Formula	Space group	System	Functional	Result
Cd1 Se1 Te1 Zn1	R3m, rhombohedral	(11-20) facet, 4.4 Å thick film	GGA-PBE	electron affinity (EA) 3.56 eV
Ag2 Bi2 Cs1 K3	Pm, monoclinic	-	SevenNet-0 (machine-learned potential)	Voigt–Reuss–Hill shear modulus 5.77 GPa; isotropic Young's modulus in the Voigt–Reuss–Hill (VRH) scheme 15.04 GPa; highest zone-center phonon frequency of the computed cell 167.4 cm^-1; mixing enthalpy with respect to Cmcm K2AgBi and Cmcm Cs2AgBi 9.055 meV atom⁻¹; ν_VRH 0.303; longitudinal wave speed c_L in a polycrystal 2.088 km s⁻¹
Mo3ReS8	Pmm2	-	optB88-vdW	D(E) averaged from about 0.4 eV below to about 0.4 eV above E_F 0.287 states/eV per atom
Ge2 Pd2 Sr1	I4/mmm, tetragonal	(1 0 0) facet, 6.5 Å thick film	GGA-PBEsol	surface formation energy 1.04 J m⁻²